Formula & Space group & System & Method & Remark & Result \\
\hline
Ga1 In1 N4 Sc2 & Pmmm, no. 47 & neutral lithium interstitial defect, 32-atom cell, from the pure elements & r2SCAN & - & E_f 2.0 eV \\
2H-Ag & - & substitutional copper atom, 1 in 36 & PBEsol & - & DOS within ~0.4 eV of EF 0.292 states/eV per atom \\
Mg1 Rh2 (10-10) & P63/mmc, no. 194 & 8.8 Å film & rev-vdW-DF2 & - & DOS within ~0.2 eV of EF 0.907 states/eV per atom \\
Al5 Cr1 & C2/c, no. 15 & lead replacing aluminum (next to 9 Al and 3 Cr), 1 in 30 & HSE06 & - & DOS within ~0.4 eV of EF 0.408 states/eV per atom; spin polarization P close to the Fermi level 1.23 %; net spin magnetic moment per cell 13.72 Bohr magnetons; maximum site-projected spin moment 3.037 Bohr magnetons \\
C3 Cr2 Ti2 (001) & C2/m, no. 12 & 9.6 Å film & PBEsol & - & E_surf 2.5 J/m^2 \\
ScTaN2 & P63/mmc & - & MACE-MPA-0 (machine-learned potential) & - & enthalpy of formation -1.7 eV per atom \\
Au1 Cs1 Se3 (001) & C2/c, no. 15 & 7.1 Å film & BLYP & - & electron affinity χ 2.8 eV \\
Cl1 I1 Rb1 (100) & P-1, no. 2 & 9.1 Å film & r2SCAN & - & E_surf 0.2 J/m^2 \\
Ba2Pd4SnSb3 & C222 & Pt substituting for Pd (site 2 of 3), 1 in 12 & HSE06 & - & substitutional energy 0.1 eV \\
Au1 Pd3 Zn4 & P4/mmm, no. 123 & - & GAM & - & DOS within ~0.4 eV of EF 0.294 states/eV per atom \\
Cu1 Mg1 O4 Pd1 & Imma, no. 74 & - & vdW-DF & doubtful: the run may have ended in a false, metastable or unconverged electronic or spin state & maximum site-projected spin moment 0.001 Bohr magnetons \\
MnCo4 & I4/m & (100) surface, 8.2 Å film & r2SCAN & - & total magnetic moment per atom 2.3 Bohr magnetons per atom \\